C₂H₆ClCuSe (P2₁/c) was studied in r²SCAN+rVV10 shifted to the HSE06 gap, where its energy at which direct absorption first reaches 1 per micrometre equals 4.21 eV, its computed absorption onset relative to the band gap equals 0.11 eV, its energy at which direct absorption first reaches 10 per micrometre equals 4.65 eV, its direct absorption coefficient at 589 nm equals 0.00 per μm and its photovoltaic efficiency limit of a 0.5 μm film from direct optical transitions equals 0.0 %. Within r²SCAN+U shifted to the HSE06 gap, CaSc2VO6 (P1) is found to have an energy at which direct absorption first reaches 1 per micrometre of 3.13 eV, a computed absorption onset relative to the band gap of 0.09 eV, an energy at which direct absorption first reaches 10 per micrometre of 4.70 eV, a direct absorption coefficient at 589 nm of 0.00 per μm and a photovoltaic efficiency limit of a 0.5 μm film from direct optical transitions of 1.8 %. Within r²SCAN+rVV10 shifted to the HSE06 gap, RbAgTmCl₅ (C2/c) (remark: 4f levels left out) is found to have an energy at which direct absorption first reaches 1 per micrometre of 5.22 eV, a computed absorption onset relative to the band gap of 0.30 eV, an energy at which direct absorption first reaches 10 per micrometre of 5.60 eV, a direct absorption coefficient at 589 nm of 0.00 per μm and a photovoltaic efficiency limit of a 0.5 μm film from direct optical transitions of 0.0 %. Within r²SCAN+rVV10 shifted to the HSE06 gap, Cs₂CdH₂Br₆ (C2/m) is found to have an energy at which direct absorption first reaches 1 per micrometre of 4.27 eV, a computed absorption onset relative to the band gap of 0.45 eV, an energy at which direct absorption first reaches 10 per micrometre of 4.96 eV, a direct absorption coefficient at 589 nm of 0.00 per μm and a photovoltaic efficiency limit of a 0.5 μm film from direct optical transitions of 0.0 %. Within r²SCAN+rVV10 shifted to the HSE06 gap, InCSO₃F₃ (P1̄) is found to have an energy at which direct absorption first reaches 1 per micrometre of 5.15 eV, a computed absorption onset relative to the band gap of 0.28 eV, an energy at which direct absorption first reaches 10 per micrometre of 5.27 eV, a direct absorption coefficient at 589 nm of 0.00 per μm and a photovoltaic efficiency limit of a 0.5 μm film from direct optical transitions of 0.0 %. Cs3La2CeSe6 (C2/m) was studied in r²SCAN+rVV10 shifted to the HSE06 gap, where its energy at which direct absorption first reaches 1 per micrometre equals 3.25 eV, its computed absorption onset relative to the band gap equals 0.37 eV, its energy at which direct absorption first reaches 10 per micrometre equals 4.98 eV, its direct absorption coefficient at 589 nm equals 0.00 per μm and its photovoltaic efficiency limit of a 0.5 μm film from direct optical transitions equals 1.0 %. Within r²SCAN shifted to the HSE06 gap, Cs₂LiAsO₄ (Cmc2₁) is found to have an energy at which direct absorption first reaches 1 per micrometre of 6.50 eV, a computed absorption onset relative to the band gap of 0.68 eV, an energy at which direct absorption first reaches 10 per micrometre of 7.05 eV, a direct absorption coefficient at 589 nm of 0.00 per μm and a photovoltaic efficiency limit of a 0.5 μm film from direct optical transitions of 0.0 %. Within r²SCAN+U+rVV10 shifted to the HSE06 gap, Cs₃TlMn₂Cl₈ (P3̄m1) is found to have an energy at which direct absorption first reaches 1 per micrometre of 4.96 eV, a computed absorption onset relative to the band gap of 0.07 eV, an energy at which direct absorption first reaches 10 per micrometre of 4.96 eV, a direct absorption coefficient at 589 nm of 0.00 per μm and a photovoltaic efficiency limit of a 0.5 μm film from direct optical transitions of 0.0 %. Rb₂PuCl₅ (Pnma) was studied in r²SCAN+rVV10 shifted to the HSE06 gap, where its energy at which direct absorption first reaches 1 per micrometre equals 3.55 eV, its computed absorption onset relative to the band gap equals 0.07 eV, its energy at which direct absorption first reaches 10 per micrometre equals 6.13 eV, its direct absorption coefficient at 589 nm equals 0.00 per μm and its photovoltaic efficiency limit of a 0.5 μm film from direct optical transitions equals 0.9 %. Within r²SCAN+rVV10 shifted to the HSE06 gap, C₁₀H₁₄Cl₃NO₅ (P2₁) is found to have an energy at which direct absorption first reaches 1 per micrometre of 4.91 eV, a computed absorption onset relative to the band gap of 0.02 eV, an energy at which direct absorption first reaches 10 per micrometre of 5.33 eV, a direct absorption coefficient at 589 nm of 0.00 per μm and a photovoltaic efficiency limit of a 0.5 μm film from direct optical transitions of 0.0 %. Rb5I4Br (I4/mmm) was studied in r²SCAN+rVV10 shifted to the HSE06 gap, where its energy at which direct absorption first reaches 1 per micrometre equals 4.93 eV, its computed absorption onset relative to the band gap equals 0.05 eV, its energy at which direct absorption first reaches 10 per micrometre equals 5.82 eV, its direct absorption coefficient at 589 nm equals 0.00 per μm and its photovoltaic efficiency limit of a 0.5 μm film from direct optical transitions equals 0.0 %. Rb2HfSi3O9 (P63/m) was studied in r²SCAN shifted to the HSE06 gap, where its energy at which direct absorption first reaches 1 per micrometre equals 7.53 eV, its computed absorption onset relative to the band gap equals 0.88 eV, its energy at which direct absorption first reaches 10 per micrometre equals 7.75 eV, its direct absorption coefficient at 589 nm equals 0.00 per μm and its photovoltaic efficiency limit of a 0.5 μm film from direct optical transitions equals 0.0 %. Within r²SCAN+rVV10 shifted to the HSE06 gap, CsScGeCl₆ (P312) is found to have an energy at which direct absorption first reaches 1 per micrometre of 4.38 eV, a computed absorption onset relative to the band gap of 0.00 eV, an energy at which direct absorption first reaches 10 per micrometre of 4.38 eV, a direct absorption coefficient at 589 nm of 0.00 per μm and a photovoltaic efficiency limit of a 0.5 μm film from direct optical transitions of 0.0 %. C₄H₆ON₂S₂ (P1̄) was studied in r²SCAN+rVV10 shifted to the HSE06 gap, where its energy at which direct absorption first reaches 1 per micrometre equals 3.81 eV, its computed absorption onset relative to the band gap equals 0.07 eV, its energy at which direct absorption first reaches 10 per micrometre equals 3.89 eV, its direct absorption coefficient at 589 nm equals 0.00 per μm and its photovoltaic efficiency limit of a 0.5 μm film from direct optical transitions equals 0.3 %. Within r²SCAN+rVV10 shifted to the HSE06 gap, ordered Ba₀.₂₅Ca₀.₇₅Se (P4/mmm) is found to have an energy at which direct absorption first reaches 1 per micrometre of 3.07 eV, a computed absorption onset relative to the band gap of 0.27 eV, an energy at which direct absorption first reaches 10 per micrometre of 3.89 eV, a direct absorption coefficient at 589 nm of 0.00 per μm and a photovoltaic efficiency limit of a 0.5 μm film from direct optical transitions of 4.7 %. Ca₃Al₂(SeO₃)₆ (R3̄c) was studied in r²SCAN shifted to the HSE06 gap, where its energy at which direct absorption first reaches 1 per micrometre equals 5.58 eV, its computed absorption onset relative to the band gap equals 0.25 eV, its energy at which direct absorption first reaches 10 per micrometre equals 5.92 eV, its direct absorption coefficient at 589 nm equals 0.00 per μm and its photovoltaic efficiency limit of a 0.5 μm film from direct optical transitions equals 0.0 %. C₆H₈CdN₁₀O₂ (Fdd2) was studied in r²SCAN+rVV10 shifted to the HSE06 gap, where its energy at which direct absorption first reaches 1 per micrometre equals 5.71 eV, its computed absorption onset relative to the band gap equals 0.04 eV, its energy at which direct absorption first reaches 10 per micrometre equals 5.75 eV, its direct absorption coefficient at 589 nm equals 0.00 per μm and its photovoltaic efficiency limit of a 0.5 μm film from direct optical transitions equals 0.0 %. RbNi(CN)₂Cl (I4/mmm) was studied in r²SCAN shifted to the HSE06 gap, where its energy at which direct absorption first reaches 1 per micrometre equals 4.21 eV, its computed absorption onset relative to the band gap equals 0.29 eV, its energy at which direct absorption first reaches 10 per micrometre equals 4.21 eV, its direct absorption coefficient at 589 nm equals 0.00 per μm and its photovoltaic efficiency limit of a 0.5 μm film from direct optical transitions equals 0.0 %. Within r²SCAN+U+rVV10 shifted to the HSE06 gap, Cs₂SrMnBr₆ (P3̄m1) is found to have an energy at which direct absorption first reaches 1 per micrometre of 5.19 eV, a computed absorption onset relative to the band gap of 0.58 eV, an energy at which direct absorption first reaches 10 per micrometre of 5.63 eV, a direct absorption coefficient at 589 nm of 0.00 per μm and a photovoltaic efficiency limit of a 0.5 μm film from direct optical transitions of 0.0 %. C₁₂H₁₂CdCl₂N₂ (C2/c) was studied in r²SCAN+rVV10 shifted to the HSE06 gap, where its energy at which direct absorption first reaches 1 per micrometre equals 3.77 eV, its computed absorption onset relative to the band gap equals 0.09 eV, its energy at which direct absorption first reaches 10 per micrometre equals 3.97 eV, its direct absorption coefficient at 589 nm equals 0.00 per μm and its photovoltaic efficiency limit of a 0.5 μm film from direct optical transitions equals 0.4 %. SrAg₂GeF₈ (P2/m) was studied in r²SCAN shifted to the HSE06 gap, where its energy at which direct absorption first reaches 1 per micrometre equals 4.93 eV, its computed absorption onset relative to the band gap equals 1.22 eV, its energy at which direct absorption first reaches 10 per micrometre equals 7.04 eV, its direct absorption coefficient at 589 nm equals 0.00 per μm and its photovoltaic efficiency limit of a 0.5 μm film from direct optical transitions equals 0.0 %. PrPtF₇ (P2₁/c) was studied in r²SCAN shifted to the HSE06 gap (remark: 4f levels left out), where its energy at which direct absorption first reaches 1 per micrometre equals 4.93 eV, its computed absorption onset relative to the band gap equals 0.18 eV, its energy at which direct absorption first reaches 10 per micrometre equals 7.11 eV, its direct absorption coefficient at 589 nm equals 0.00 per μm and its photovoltaic efficiency limit of a 0.5 μm film from direct optical transitions equals 0.0 %. MgTa₂O₆ (Pmn2₁) was studied in r²SCAN shifted to the HSE06 gap, where its energy at which direct absorption first reaches 1 per micrometre equals 4.81 eV, its computed absorption onset relative to the band gap equals 0.14 eV, its energy at which direct absorption first reaches 10 per micrometre equals 5.08 eV, its direct absorption coefficient at 589 nm equals 0.00 per μm and its photovoltaic efficiency limit of a 0.5 μm film from direct optical transitions equals 0.0 %. Within r²SCAN shifted to the HSE06 gap, RbScSiO4 (P21/m) is found to have an energy at which direct absorption first reaches 1 per micrometre of 6.22 eV, a computed absorption onset relative to the band gap of 0.07 eV, an energy at which direct absorption first reaches 10 per micrometre of 6.79 eV, a direct absorption coefficient at 589 nm of 0.00 per μm and a photovoltaic efficiency limit of a 0.5 μm film from direct optical transitions of 0.0 %.